Computed values

HISS gives H_i near the a-HfO2/a-Al2O3 interface (z = 2.7 Å into a-HfO2 (z = 0 at interface 1), nearest bonded atoms 1 O at q = +1 and 2 Hf at q = -1, εF = ε_VBM of a-HfO2, μ set by molecular H2) (remark: one site in one model; includes a wider rearrangement of the stack; its depth differs with its charge; not checked against measurements) an E^f (q = +1) of -3.76 eV.

PBEsol gives the band of the Si-H stretch of SiH bonded to three Si (one mode per cell) beside the reacting site before the step SiH2Cl2(g) → SiHCl2* + H* (at two bonded surface atoms (bare Ge and bare Ge)) on otherwise H-covered Si(110) (1.3 nm² cell) a harmonic frequency ω of 2075 1/cm.

HSE06 ΔSCF on r2SCAN+rVV10 geometries gives an O atom (in a molecule with no bond to the surface; bonded to C; one of 2 alike) of intact adsorbed CoCp(CO)2 on amorphous InGaZnO4 surface with OH at an areal density of 6.9 nm⁻² (areal coverage of 0.86 per square nanometer) (remark: not checked against measurements; one small patch, and a learned potential made the glass; the surface is metastable, as it has a lower form) a core-level O 1s binding-energy shift (relative to O bonded to C in gaseous CoCp(CO)2) of -0.37 eV.

HSE06 gives an O vacancy near the interface of Al2O3 on Ge(001) (0.6 Å into the amorphous Al2O3 from interface 2, the lower (001) face of Ge against Al2O3, at a site bonded to 1 Al + 2 Ge) (remark: one site in one model) a total spin moment in charge state 0 of 0.00 μ_B and a R_min(Ge-Ge) across the vacancy (charge 0) of 2.62 Å.

r2SCAN molecular dynamics gives the Al PKA in AlSb (aluminium antimonide) [F-43m] (E_recoil = 15.7 eV, single run, T = 0 K, N = 144 atoms, CN = 4 (Sb), PKA direction [1 1 0.17], 28° off the PKA→Sb bond vector, impact parameter b = 0.5 Å to Al 4.3 Å ahead) a distance of the primary knock-on atom (PKA) from its initial position at 404.86 fs of 5.66 Å, a distance of the primary knock-on atom (PKA) from its initial position at 609.39 fs of 5.01 Å, a distance of the primary knock-on atom (PKA) from its initial position at 914.48 fs of 3.89 Å and a distance of the primary knock-on atom (PKA) from its initial position at 1365.79 fs of 3.80 Å.

transition-state theory on PBEsol with r2SCAN+rVV10's prefactor predicts that a single adsorbed palladium atom on a pseudomorphic palladium double layer supported on W(110) (remark: not checked against measurements; the added element's arrangement is assumed) has a single-path hopping rate in the most favorable direction at 25 °C of 3600 s⁻¹, a single-path hopping rate in the most favorable direction at 100 °C of 220000 s⁻¹, a single-path hopping rate in the most favorable direction at 250 °C of 2.4e+07 s⁻¹ and a single-path hopping rate in the most favorable direction at 400 °C of 3.3e+08 s⁻¹.

r2SCAN predicts that Mg migration by the vacancy mechanism in Ru2Al3 [I4/mmm] (on Ru's site, paired with a vacancy of Ru) has a local magnetic moment on Mg in the most stable configuration of 0 μ_B, a defect-induced volume change upon relaxation, lowest-energy state of 6.3 Å³, a d_min(Mg-Al) in the lowest-energy configuration of 2.72 Å and a d_min(Mg-Ru) in the lowest-energy configuration of 3.03 Å.

r2SCAN ΔSCF on r2SCAN+rVV10 geometries predicts that a C atom (bonded to 3 H and Si; C-Si 1.86 Å) of intact adsorbed SiMe3(NMe2) on In2O3(111) (bixbyite, clean surface) (areal coverage of 0.56 per square nanometer) (remark: not checked against measurements) has a ΔEB(C 1s) relative to C bound to one Si and 3 H in gaseous (CH3)3SiN(CH3)2 of -0.53 eV, an initial-state term of the carbon 1s core-level shift (CLS), taking carbon bonded to 3 H and Si in an isolated (CH₃)₃SiN(CH₃)₂ molecule as zero of 0.62 eV and a core-hole screening contribution to the C 1s BE shift with respect to C bonded to 3 H and one Si in the free Me3SiNMe2 molecule of -1.15 eV.

r2SCAN predicts that a Rh_Sr center in cubic strontium titanium trioxide has a r_min(Rh–O), charge state q = +3 of 1.94 Å, a displacement of Rh from the lattice site in charge state +3 of 0.94 Å, a r_min(Rh–O), charge state q = +2 of 1.92 Å, a displacement of Rh from the lattice site in charge state +2 of 1.04 Å, a r_min(Rh–O), charge state q = +1 of 1.93 Å and a displacement of Rh from the lattice site in charge state +1 of 1.03 Å.

ωB97M-V/C-PCM//B3LYP-D4 predicts that H2O2 + TiF3(NH2) → NH3 + TiF3(OOH) (in water) (1 M undissociated species in pure water, implicit solvent only) (remark: checked against only a few measurements) has a G(products) − G(reactants) at 25 °C of -53.6 kJ/mol.

r2SCAN ΔSCF on r2SCAN+rVV10 geometries gives an Al atom (bonded to 3 C, and to O of the surface) of intact adsorbed Al(iBu)3 on hydroxylated alpha-phase Al2O3 (0001) with 15.3 × 10¹⁴ bridging OH groups per cm² (areal coverage of 0.73 per square nanometer) (remark: not checked against measurements) a core-level Al 2p3/2 binding-energy shift (relative to Al bonded to 3 C in gaseous Al(iBu)3) of -2.00 eV, an initial-state part of the Al 2p3/2 shift (relative to Al bonded to 3 C in gaseous Al(iBu)3) of -1.08 eV and a final-state (screening) part of the Al 2p3/2 shift (relative to Al bonded to 3 C in gaseous Al(iBu)3) of -0.92 eV.

PBEsol gives a 5-atom Ni cluster on monolayer MoTe2 (lowest form found, unreacted with the surface) (remark: the same calculation in r2SCAN+rVV10 missed its lab check; an atom lies within the surface; includes the cost of raising sunken adatoms to the surface; rests on an intact structure that is metastable against reacting with the surface) a binding energy per atom relative to isolated adatoms (positive = bound) of -0.65 eV and an adatom detachment energy (one atom, final state an isolated adatom) of -2.53 eV.

r2SCAN+rVV10 predicts that the short-circuited W(110)/Pca2_1-Hf0.5Zr0.5O2(001)/W(110) heterostructure (8 cation planes thick, ordered alloy, bcc W strained to fit the film, abrupt single-domain model, polarization counted from cubic fluorite, with V in place of all the outermost cations and 1/2 O added for each outermost cation at its top interface, polarized toward the top interface, planes counted from the interface that the polarization points away from) (remark: not checked against measurements) has an average atoms-in-molecules (AIM) charge per cation in cation layer 1 of 2.46 e, an average atoms-in-molecules (AIM) charge per cation in cation layer 2 of 2.67 e, an average atoms-in-molecules (AIM) charge per cation in cation layer 3 of 2.67 e, an average atoms-in-molecules (AIM) charge per cation in cation layer 4 of 2.67 e, an average atoms-in-molecules (AIM) charge per cation in cation layer 5 of 2.67 e and an average atoms-in-molecules (AIM) charge per cation in cation layer 6 of 2.67 e.

r2SCAN gives an Ag_Si center in zircon-type hafnium(IV) silicate a Bader charge on Ag for defect charge state q = +1 of 1.18 e, a Bader charge on Ag for defect charge state q = 0 of 1.32 e, a Bader charge on Ag for defect charge state q = -1 of 1.21 e, a Bader charge on Ag for defect charge state q = -2 of 0.98 e and a Bader charge on Ag for defect charge state q = -3 of 0.61 e.

HSE06 gives a Ru_Ti center in rutile titanium(IV) oxide [P4_2/mnm] (M_tot = 2 μ_B at q = 0, M_tot = 1 μ_B at q = -1) (remark: depends on the cell's size; such values missed their lab check) a Franck–Condon relaxation energy in charge state 0 after a vertical transition from charge state -1 of 0.73 eV, a Huang-Rhys parameter for charge state 0, from the relaxed geometry of charge state -1 of 14, an accepting-mode phonon energy ħΩ for charge state 0, along the 0/-1 configuration coordinate of 42 meV, a Franck–Condon relaxation energy in charge state -1 after a vertical transition from charge state 0 of 0.71 eV, a Huang-Rhys parameter for charge state -1, from the relaxed geometry of charge state 0 of 13 and an accepting-mode phonon energy ħΩ for charge state -1, along the 0/-1 configuration coordinate of 42 meV.

PBEsol + non-self-consistent spin-orbit coupling on rescaled r2SCAN geometries predicts that a free-standing 0.36 nm thick (101) film of Os2Al3 [I4/mmm] (6 atomic layers, both faces Al-terminated and cut 0.59 Å above the next Al layer, 300 K, current along [1-1-1]) (remark: not checked against measurements) has a Sharvin conductance per unit width of 1.30 G₀/nm, an area-normalized ballistic conductance of 0.277 ×10¹⁵ S/m², a ballistic conductance per unit area relative to bulk of 0.961 and a σ/σ_bulk (same constant τ) of 0.587.

r2SCAN+rVV10 gives a Pca2_1 ZrO2 (111) slab in vacuum (6 cation layers) (polar axis along c, 1×2 supercell (92 Å²) with 2 OH⁻ adsorbed on the positive surface and 2 H⁺ on the negative surface, 2 Al substituting for Zr and 1 oxygen vacancy, dopants in the outermost cation layer of the positive polar surface) (remark: not checked against measurements; includes a lasting rearrangement of the host) a solution energy relative to corundum and monoclinic ZrO2 of 0.369 eV per Al.

r2SCAN gives a Zn atom (bonded to 5 O; 2.50 Å from the defect) at interstitial H (charge -1; as a hydroxyl; nearest metals In at 2.5 Å, In at 2.5 Å, Zn at 2.5 Å, In at 2.6 Å and In at 2.7 Å) in In-Ga-Zn oxide (amorphous, 5:1:3 metal atomic ratio) (remark: such values missed their lab check; a learned potential made the glass; it may ionize in a larger cell; metals trap two of the electrons, and in HSE06 such forms are almost never as stable as charge +1; includes a lasting rearrangement of the glass) a nuclear quadrupole coupling constant C_Q of ⁶⁷Zn of -25.1 MHz and a quadrupolar asymmetry parameter ηQ of 0.80.

r2SCAN predicts that zinc-doped GaSb (F-43m) with a dopant concentration of 5.5×10²⁰ atoms/cm³ (3.12% of the gallium replaced) (neutral dopants in a periodic supercell, undoped r2SCAN+rVV10 lattice parameters) (remark: not checked against measurements) has a theoretical lattice-strain component of ΔEg upon doping of 0.014 eV.

rev-vdW-DF2 gives an ordered monolayer of the sulfonic acid C18H38O3S (R-SO3H → RSO3* + H*, R = octadecyl, H* on a surface anion) on unpassivated (10-10) face of wurtzite ZnO (remark: this kind of calculation missed its lab check) a surface coverage that minimizes the energy per molecule (out of 2.39, 2.98 and 3.98) of 2.98 molecules/nm².

RPBE on r2SCAN geometries gives one impact of a neutral 25 eV Kr atom on Cl-covered Si0.5Ge0.5(100)(2×1) (two Cl per dimer, one on each atom) (normal incidence, aim point 0.1 Å from the highest-lying Si, line–atom distances 0.64 Å (Cl, 1.9 Å above top) and 0.10 Å (Si, at top), 0 K slab, at the peak of the force on the projectile) (remark: not checked against measurements; one trajectory, not a mean) an E_pot relative to the resting slab plus the isolated projectile of 8.53 eV.

r2SCAN on HSE06 geometries gives a Ni_B center in BN (boron nitride) [F-43m] (charge +1, spin 1, about Cs symmetry, nucleus: B with 4 N at 1.55 to 1.57 Å, 2.58 Å from the atom with the most spin) (remark: in a test radical the isotropic part was over 25% off the all-electron value) an isotropic hyperfine parameter a for ¹¹B of -4.48 MHz and a ¹¹B anisotropic hyperfine constant b (A∥ = a + 2b) of 1.08 MHz.

harmonic transition-state theory on r2SCAN+rVV10//rev-vdW-DF2 predicts that the reaction AlH(CH3)2* → AlH(CH3)* + CH3* on Al-terminated γ-TiAl(110) precovered with 4.4 N(CH3)2 per nm² (simulation cell of 1.37 nm² in the surface plane) (remark: the same calculation in rev-vdW-DF2 missed its lab check on clean surfaces' barriers; the layer rearranges into a higher form than its reference, and a lower one may exist; only an estimate, as no saddle converged; the slab's lower magnetic state isn't used; further bonds break past the saddle) has a log10 of the reverse rate constant in s⁻¹ at 300 °C, per site at unit coverages of -0.6 and a decadic logarithm of the reactive sticking coefficient at 300 °C in the absence of blocking by the layer of -3.1.

ωB97M-V/SMD//B3LYP-D4 predicts that the aqueous cleavage of the Si-O bond of SiH2(SiH3)-OH (a cluster model of silicon) by acid hydrolysis with H3O⁺ (3 further explicit waters, etchant at 1 mol/L, associative path) (remark: this method missed its lab check; probably too high, as the hydronium must stay beside the bond) has an effective activation Gibbs energy at 25 °C (maximum rise above the lowest preceding minimum, reactants included) of 48.7 kJ/mol, a common logarithm of the transition-state theory (TST) rate per bond per second in 1 molar etchant at 25 °C of 4.3 and a base-10 logarithm of the second-order rate constant per bond in L/(mol·s) from the Eyring equation at 25 °C and infinite dilution of 4.3.

r2SCAN predicts that C on O's site next to W on Hf's site in monoclinic HfO2 [P21/c] (charge +2, on the O site with 3 Hf at 2.04 to 2.14 Å) has an atoms-in-molecules (AIM) charge of one oxygen atom 1.6 Å from the defect's center of -1.15 e, a mean QTAIM charge q(O) of 2 atoms 2.2 Å from the centre of the defect of -1.27 e, an atoms-in-molecules (AIM) charge of one oxygen atom 2.3 Å from the defect's center of -1.30 e, an atoms-in-molecules (AIM) charge of one oxygen atom 2.8 Å from the defect's center of -1.28 e, an atoms-in-molecules (AIM) charge of one oxygen atom 2.9 Å from the defect's center of -1.30 e and an atoms-in-molecules (AIM) charge of one hafnium atom 3.1 Å from the defect's center of 2.63 e.

r2SCAN molecular dynamics predicts that the recoil ejection of F from the surface of initially bare cubic TaN(100), then modified (N replaced by 3 F: 1.3 per nm²) (single recoil event of 6.3 eV, outermost F knocked outward at 0° to the surface normal, 1 F-Ta bond to the substrate, 0.77 nm² supercell at 0 K) (remark: the fragment may still share charge with the slab where its flight was stopped) has a spin moment inside the atomic spheres of the fluorine at 7.01 fs of 0.00 μ_B, a spin moment inside the atomic spheres of the fluorine at 15.27 fs of 0.00 μ_B, a spin moment inside the atomic spheres of the fluorine at 23.46 fs of 0.00 μ_B, a spin moment inside the atomic spheres of the fluorine at 34.96 fs of 0.28 μ_B and a spin moment inside the atomic spheres of the fluorine at 47.8 fs of 0.37 μ_B.

rev-vdW-DF2 gives the band of the antisymmetric deformation of CH3 bonded to C (mixed with the scissor of CH2 bonded to C and N; 3 modes per cell) at the reacting site after the step (O)2Hf(NEtMe)2* + H2O → (O)2Hf(NEtMe)(OH)* + HNEtMe (earlier: Hf(NEtMe)4 binds at O-H and loses NEtMe as HNEtMe, then the grafted group loses NEtMe as HNEtMe to another O-H) on a-SiO2 with 4.1 surface OH sites per nm² (lateral cell size 1.5 nm²) (remark: such values missed their lab check in r2SCAN+rVV10; one small patch, and a learned potential made the glass; the product may have lower forms) an ω_harm (intensity-weighted mean) of 1438 1/cm.

RPBE gives F segregated at the Σ3 (111)[1-10] symmetric tilt grain boundary in fcc Al (0.83 nm² per solute atom) (remark: only its sign in r2SCAN was checked against measurements) a solute-induced change in the work of separation per solute atom in the Rice-Wang model, solute staying where cleavage leaves it (negative = embrittling) of -1.31 eV.

optB88-vdW//rev-vdW-DF2 gives the reaction (CH3)2NNH2* → N(CH3)2* + NH2* on Ir(111) precovered with 1.9 hfac per nm² (1.61 nm² cell, hfac: hexafluoroacetylacetonate) (remark: the same calculation in rev-vdW-DF2 missed its lab check on clean surfaces' barriers; the clean surface's cell may differ in width) a change in apparent activation energy relative to the clean surface, both measured from the gas phase of -0.36 eV.

r2SCAN gives a Si dangling bond (backed by two Si and one O) near the interface of HfO2 on Si(001) (0.6 Å into the Si from interface 2, the lower (001) face of Si against HfO2, total charge 0, reaction: Si• + H2O → Si-OH + H) (remark: one path at one site in one model; the released atom ends up bonded, not free; the start was held apart, and is no minimum; the path dips below its start; not checked against measurements) an energy of reaction (final minus initial state) of -0.61 eV.

ωB97X-D3(BJ) predicts that the gas-phase oxidative addition MoCl4 + H2S → MoH(SH)Cl4 (remark: a species has a lower, rearranged form; the bond is only partly broken in the product) has an entropy change of the reaction at 298 K and 1 bar of -151.6 J/(mol K) and a zero-point energy correction to the reaction enthalpy of 9.4 kJ/mol.

r2SCAN+rVV10 gives the reaction N-H* + WF6 → N-WF5* + HF (first ligand exchange) on GaN(10-10), with one NH2 on each top Ga and one H on each top N (0.99 nm² cell) (remark: includes a rearrangement of the surface; other bonds change too) a ZPE correction to the pre-reaction adsorption energy of 0.06 eV.